Computed values

Within GGA-PBEsol, adsorbed atomic S on the (111) surface of Cu (Fm-3m) (unreconstructed, with the A step (close-packed, with a square microfacet), on the vicinal (557) surface with terraces 12.4 Å wide, one S per 7.6 Å of step, with S in the terrace's middle, in an hcp hollow, bonded to 3 Cu of the terrace) (remark: converged only to about 0.04 eV) is found to have a work function change relative to the clean surface of 0.18 eV.
A foreign Al atom on the (0001) crystal face of Ru (#194) (dense-packed B step with triangular microfacets, non-reconstructed (01-19) vicinal with an A-B-A-B step sequence and 10.5 Å mean step spacing, Al_Ru substitution at the step edge, one every 8.1 Å of step) was studied in GGA-PBEsol (remark: converged only to about 0.04 eV), where its work function change relative to the clean surface equals -0.06 eV.